Simulation summary

gaseous Ru(C14H20Si2) (C14H20Si2 has SMILES C[Si](C)(c1ccc[cH-]1)[Si](C)(C)[c-]1cccc1) (from the crystal with space group P21/c, 4 formula units per primitive cell, hypothetical packing copied from the Os analogue) was studied in rev-vdW-DF2, where its dipole moment equals 0.10 D and its average length of the Ru–C bonds equals 2.184 Å.